First-principles data

Task: estimate the HSE result for Ca on the Al site neighboring Ca on the Al site in aluminum nitride (charge -1, spin 1/2, about Cs symmetry, nucleus: Ca with 4 N at 2.18 to 2.24 Å, part of the defect, 2.21 Å from the atom with the most spin) (remark: the isotropic part lacks core polarization).
Answer: ⁴³Ca hyperfine tensor eigenvalue of smallest absolute value -4.57 MHz, principal ⁴³Ca hyperfine coupling of middle magnitude -4.76 MHz and Ca-43 hyperfine principal value with the largest modulus -23.7 MHz

Task: estimate the HSE result for Sn on the Ga site neighboring Ca on the Ga site in gallium nitride (charge +1, spin 1/2, about C1 symmetry, nucleus: Ca with 5 N at 2.19 to 2.96 Å, part of the defect, 2.24 Å from the atom with the most spin) (remark: the isotropic part lacks core polarization).
Answer: ⁴³Ca hyperfine tensor eigenvalue of smallest absolute value -7.66 MHz, principal ⁴³Ca hyperfine coupling of middle magnitude -7.80 MHz and Ca-43 hyperfine principal value with the largest modulus -29.6 MHz